First-principles data

According to r2SCAN+rVV10, a free-standing (011) film of 8 cation layers cut from polar orthorhombic (Pca21) HfO2 (polar axis c, with 1 × (O replaced by NH) on each face per 37 Å² cell) (remark: not checked against measurements; it may have no barrier to the lower form; only metastable) has a polar displacement in the film's middle as a share of the bulk's (along the bulk's direction) of 50 %, a polar displacement of the cations relative to the anions in the film's middle (in-plane magnitude) of 0.147 Å and a polar displacement of the cations relative to the anions in the film's middle (toward the positive face) of 0.061 Å. According to r2SCAN+rVV10, an isolated slab with 8 metal-atom layers built from bulk ferroelectric Pca21 Hf0.5Zr0.5O2 in the (110) orientation (+3% in-plane biaxial strain, no adsorbates, polar axis along [001], Hf and Zr on alternating planes) (remark: not checked against measurements) has a polar displacement in the film's middle as a share of the bulk's (along the bulk's direction) of 99 %, a polar displacement of the cations relative to the anions in the film's middle (in-plane magnitude) of 0.251 Å and a polar displacement of the cations relative to the anions in the film's middle (out-of-plane magnitude) of 0.000 Å.